1. the reaction SiHCl3* → SiHCl2* + Cl* on Si-terminated C54-TiSi2(111): harmonic transition-state theory on optB88-vdW//rev-vdW-DF2 (remark: the same calculation in rev-vdW-DF2 missed its lab check on barriers; a lower path, on which other bonds change too, may exist) log10 of the reverse rate coefficient in s⁻¹ per surface site at 300 °C, for unit coverages of the reacting species 2.4, log10 of the fraction of gas-phase collisions with the surface that lead to reaction at 300 °C -6.1
2. the reaction Mo((CH3)3CN)2(N(CH3)2)* → Mo((CH3)3CN)2* + N(CH3)2* on Mo(110): harmonic transition-state theory on RPBE//rev-vdW-DF2 (remark: a ligand is bound by another atom than usual) log10 of the reverse rate coefficient in s⁻¹ per surface site at 300 °C, for unit coverages of the reacting species 1.3
3. the reaction Mo((CH3)3CNH)N* → Mo((CH3)3CN)N* + H* on Mo/N-terminated β-Mo2N(001): harmonic transition-state theory on RPBE//rev-vdW-DF2 (remark: the program warned about an electronic state) log10 of the reverse rate coefficient in s⁻¹ per surface site at 300 °C, for unit coverages of the reacting species 2.7
4. reaction Al(acac)I2* → AlI2* + acac* on Al-terminated θ-CuAl2(001), acac: acetylacetonate: harmonic transition-state theory on rev-vdW-DF2 (remark: this method missed its lab check on barriers; the surface itself rearranges; DFT didn't follow the whole path) log10 of the reverse rate coefficient in s⁻¹ per surface site at 300 °C, for unit coverages of the reacting species 5.1